1. NiAs-type CrTe (P6_3/mmc, no. 194), alternating spin-up and spin-down (0001) planes: DFT-PBE (remark: doubtful) density of states within about 0.4 eV of the Fermi level 0.989 states/eV per atom, energy relative to the ferromagnetic start 90.24 meV per Cr atom
2. Na6SbBi (P-6m2, no. 187), uniaxial [0001] strain of +2%: PBE0 computed smallest direct gap 1.126 eV
3. Ru, shear strain of +1.12% between the [0001] and [1-100] directions: GFN1-xTB (tight binding) (remark: without LO-TO splitting) highest zone-center phonon 202 cm⁻¹
4. Be4I5Br3 (P1, no. 1): HSE06@PBE computed smallest direct gap 5.406 eV